Simulation summary

With optB88-vdW, we obtain for a Ge_In center (site 2 of 2) in tetragonal Pd12AuIn3 (space group #123) (sublattice concentration 1/6) a density of electronic states g(E) within roughly 0.4 eV on either side of the Fermi level of 0.798 states/eV per atom.

Calculations on a Si_C center in hexagonal V4SnC2Se (space group #187) (sublattice concentration 1/8) with vdW-DF-C09 yield a density of electronic states g(E) within roughly 0.4 eV on either side of the Fermi level of 0.717 states/eV per atom.

Calculations on a Br_Si center in orthorhombic Ca3SiO (space group #74) (sublattice concentration 1/6) with PET-OMat-S (machine-learned potential) yield a ΔE_sub of 0.65 eV.

With DFT-LDA, we obtain for a Pb_Nb center in cubic Laves phase NbCr2 (sublattice concentration 1/8) a density of electronic states g(E) within roughly 0.4 eV on either side of the Fermi level of 1.039 states/eV per atom.

With HSE06 hybrid DFT, we obtain for a neutral O interstitial in Y6RuI10 (space group P-1) (34-atom cell, from the pure elements) (remark: doubtful: the cells may be in different spin or electronic states, so their differences needn't come from the stated change) a formation enthalpy of -4.91 eV.

With HSE06 hybrid DFT, we obtain for an Ag_Cu center in cubic CaRhCu4 (space group #216) (sublattice concentration 1/16) a density of electronic states g(E) within roughly 0.4 eV on either side of the Fermi level of 0.309 states/eV per atom.

With r2SCAN meta-GGA, we obtain for CrIr5 (space group P-62m) a density of electronic states g(E) within roughly 0.2 eV on either side of the Fermi level of 0.777 states/eV per atom.

With HISS, we obtain for the (010) surface of MgCdS2 (space group Pmc21) (14.1 Å film) an ionization energy of 7.39 eV.